* glassy As₂Se₃, one NH3 molecule, energetically preferred site in one glass model, centered 2.56 Å from the nearest atom of the unperturbed network, closest approach N–As at 2.50 Å: PBE0-D3(BJ) on r²SCAN+rVV10 geometries (remark: not checked against measurements; a learned potential made the glass) solution energy (from the free gas, negative if bound) -0.58 eV
* CH₃O on (111)-oriented rhodium with a preadsorbed MeCp density of 1.9 × 10¹⁴ cm⁻², slab cell with a surface area of 1.57 nm²: RPBE//rev-vdW-DF2 (remark: the same calculation in rev-vdW-DF2 missed its lab check on clean surfaces) formation energy (against CH4(g), H2O(g) and H2(g)) 1.85 eV
* N substituting for O near the a-SiO₂/a-InGaZnO₄ interface, layer: amorphous InGaZnO₄, distance from interface 1: 1.3 Å, bonded atoms: 1 Ga + 2 In: TASK (remark: one site in one model; a metastable level in HSE06; the glass itself may hold the carrier; includes a wider rearrangement of the stack; an unsure charge correction; the same calculation in HSE06 missed its lab check) transition level above valence band of amorphous InGaZnO4 (+4/0) 0.93 eV
* orthorhombic (Pca2_1) HfO₂(111) ferroelectric capacitor with Ru(0001) electrodes at zero bias, 6 cation planes thick, hcp Ru strained to fit the film, abrupt single-domain model, polarization counted from cubic fluorite, with 1/2 O removed for each outermost cation at its top interface, polarized away from the top interface, planes counted from the interface that the polarization points away from: r²SCAN+rVV10 (remark: not checked against measurements) density of states at the Fermi level in cation plane 1 0.18 per eV per cation, density of states at the Fermi level in cation plane 2 0.0085 per eV per cation, density of states at the Fermi level in cation plane 3 0.00041 per eV per cation, density of states at the Fermi level in cation plane 4 0.00039 per eV per cation, density of states at the Fermi level in cation plane 5 0.0067 per eV per cation, density of states at the Fermi level in cation plane 6 0.14 per eV per cation